Simulation summary

formula & symmetry & case & method & remark & result \\
\hline
hexagonal Cd3SSeTe & P63mc, no. 186 & Br-on-S substitution, 1/6 substitution & DFT (PBEsol) & - & theoretical HOMO-LUMO energy gap ΔE_HL 0.000 eV \\
rhombohedral Y3In3ZrTe8 & R-3m, no. 166 & - & hybrid DFT (HSE06) & - & theoretical HOMO-LUMO energy gap ΔE_HL 0.027 eV \\
monoclinic Sc4Al3N7 & Cm, no. 8 & neutral Sc vacancy (site 2 of 4), 42 atoms per supercell & HISS & - & theoretical HOMO-LUMO energy gap ΔE_HL 0.000 eV; maximum site-projected spin moment 0.712 μ_B \\
Hf2ZrTi2S10 & P3m1 & Fe substituting for Ti (site 1 of 2), 1 in 6 & r²SCAN+rVV10 & doubtful: the moment doesn't fit the electron count, so bands are partly filled on this k-mesh & theoretical HOMO-LUMO energy gap ΔE_HL 0.000 eV \\
monoclinic Ge2Sb4STe7 & Cm, no. 8 & neutral Sb-on-Ge antisite (6-fold site), 42 atoms per supercell & hybrid DFT (HSE06) & - & theoretical HOMO-LUMO energy gap ΔE_HL 0.000 eV \\
hexagonal Hg & P63/mmc, no. 194 & substitutional Cd (site 1 of 2), dopant: Cd, 2.78% & hybrid DFT (HSE06) & - & theoretical HOMO-LUMO energy gap ΔE_HL 0.000 eV \\
AgAuS2 & C2/m & - & DFT (r2SCAN) & - & theoretical HOMO-LUMO energy gap ΔE_HL 0.032 eV \\
monoclinic HfSnS2Se2 & C2, no. 5 & neutral S vacancy (2-fold site), 24 atoms per supercell & hybrid DFT (HSE06) & - & theoretical HOMO-LUMO energy gap ΔE_HL 0.000 eV \\
tetragonal Sr3CaS4 & P4/mmm, no. 123 & N-on-S substitution (next to 6 Sr), 1/16 substitution & DD-r²SCANH & - & theoretical HOMO-LUMO energy gap ΔE_HL 3.084 eV; total magnetization of the cell 1 μ_B; maximum site-projected spin moment 0.889 μ_B \\
orthorhombic In4AlP2As3 & Imm2, no. 44 & neutral In-on-As antisite (site 3 of 3), 30 atoms per supercell & DFT (PBEsol) & - & theoretical HOMO-LUMO energy gap ΔE_HL 0.000 eV \\
orthorhombic Hg4SeTe3 & Pmn21, no. 31 & P-on-Se substitution, 1/4 substitution & mBEEF & - & theoretical HOMO-LUMO energy gap ΔE_HL 0.000 eV \\
trigonal BaInSnH & P3m1, no. 156 & Si-on-In substitution, 1/9 substitution & DFT (PBEsol) & - & theoretical HOMO-LUMO energy gap ΔE_HL 0.000 eV \\
rhombohedral Y3Sc4N7 & R-3m, no. 166 & neutral Sc-on-Y antisite (site 2 of 2), 42 atoms per supercell & DFT (PBEsol) & doubtful: it relaxed to a cell whose proportions differ from the given one's by over 8% & theoretical HOMO-LUMO energy gap ΔE_HL 0.000 eV \\
rhombohedral CdHg3Te4 & R3m, no. 160 & In-on-Hg substitution (site 2 of 3), 1/12 substitution & DFT (r2SCAN) & - & theoretical HOMO-LUMO energy gap ΔE_HL 0.000 eV \\
orthorhombic MgVO3 & Cmcm, no. 63 & - & HISS & - & theoretical HOMO-LUMO energy gap ΔE_HL 5.417 eV; maximum site-projected spin moment 0.782 μ_B \\
rhombohedral Ca2RuAgO6 & R3, no. 146 & K-on-Ca substitution (site 1 of 2), 1/14 substitution & HISS & doubtful: the run may have ended in a false, metastable or unconverged electronic or spin state & theoretical HOMO-LUMO energy gap ΔE_HL 0.000 eV \\
monoclinic Cd2Sn2PAs3 & C2, no. 5 & Tl-on-Cd substitution, 1/8 substitution & DFT (LDA) & - & theoretical HOMO-LUMO energy gap ΔE_HL 0.000 eV \\
coloradoite (HgTe) & - & - & TASK & - & theoretical HOMO-LUMO energy gap ΔE_HL 0.000 eV \\
cubic CuBC4N4 & P-43m, no. 215 & Mo-on-Cu substitution, 1/4 substitution & hybrid DFT (HSE06) & doubtful: the cell's symmetry or starting geometry may have kept it from a lower structure & theoretical HOMO-LUMO energy gap ΔE_HL 0.358 eV \\
monoclinic Pb3Sn2S4Se & C2, no. 5 & - & LC-ωPBE & - & theoretical HOMO-LUMO energy gap ΔE_HL 4.268 eV \\
chalcopyrite CdSnAs2 & - & P-on-As substitution, 1/20 substitution & SCAN+rVV10 & - & theoretical HOMO-LUMO energy gap ΔE_HL 0.000 eV \\
rhombohedral Ga8P5As3 & R3m, no. 160 & neutral P vacancy (site 5 of 5), 48 atoms per supercell & BEEF-vdW & - & theoretical HOMO-LUMO energy gap ΔE_HL 0.000 eV \\
tetragonal CuHg2GaSe4 & I-42m, no. 121 & neutral Cu-on-Ga antisite, 32 atoms per supercell & r²SCAN+rVV10 & - & theoretical HOMO-LUMO energy gap ΔE_HL 0.000 eV \\
spinel GeCu2O4 & I41/amd, no. 141 & Ga-on-Ge substitution, 1/4 substitution & PBE0 & doubtful: the run may have ended in a false, metastable or unconverged electronic or spin state & theoretical HOMO-LUMO energy gap ΔE_HL 0.000 eV; total magnetization of the cell 0.000 μ_B; maximum site-projected spin moment 0.716 μ_B \\
monoclinic Hg3Zn2Te5 & Cm, no. 8 & Cu-on-Zn substitution, 1/6 substitution & DFT (PBEsol) & - & theoretical HOMO-LUMO energy gap ΔE_HL 0.000 eV \\
orthorhombic Ga4As3Sb & C2221, no. 20 & - & DFT (PBEsol) & - & theoretical HOMO-LUMO energy gap ΔE_HL 0.074 eV \\
rhombohedral GaAl7As4Sb4 & R3, no. 146 & neutral Al-on-Sb antisite (next to 4 Al), 32 atoms per supercell & DFT (PBEsol) & - & theoretical HOMO-LUMO energy gap ΔE_HL 0.000 eV \\
monoclinic SnSe5 & C2/m, no. 12 & Pb-on-Sn substitution, 1/6 substitution & DFT (LDA) & - & theoretical HOMO-LUMO energy gap ΔE_HL 0.040 eV \\
orthorhombic TiGeO4 & Pmc21, no. 26 & N-on-O substitution (next to 2 Ge and 1 Ti), 1/16 substitution & hybrid DFT (HSE06) & - & theoretical HOMO-LUMO energy gap ΔE_HL 2.763 eV; total magnetization of the cell 1 μ_B; maximum site-projected spin moment 0.705 μ_B \\
monoclinic TaNbP2 & Pc, no. 7 & Si-on-P substitution (next to 1 Nb and 5 Ta), 1/16 substitution & mBEEF & - & theoretical HOMO-LUMO energy gap ΔE_HL 0.000 eV \\
rock salt PbSe & - & Te-on-Pb substitution, 1/16 substitution & r²SCAN+rVV10 & doubtful: the moment doesn't fit the electron count, so bands are partly filled on this k-mesh & theoretical HOMO-LUMO energy gap ΔE_HL 0.000 eV \\
monoclinic InGa3Al2N6 & P2, no. 3 & neutral Ga vacancy (site 2 of 2), 24 atoms per supercell & DFT (r2SCAN) & - & theoretical HOMO-LUMO energy gap ΔE_HL 0.000 eV \\